clean (110)-oriented GaAs surface, surface As atom (bonded to 3 Ga, and to Hf of the adsorbate; 0.1 Å below the adsorbate-free surface's top heavy atom) beside intact adsorbed Hf(NMe2)4, coverage = 0.74/nm2; HSE06 ΔSCF on r2SCAN+rVV10 geometries (remark: its lab check passed, but had no case like this; its calibration, in a metal, may not carry over); As 3d5/2 core ionization energy (relative to the vacuum level of the surface with no adsorbate, calibrated using one experimental peak): 45.39 eV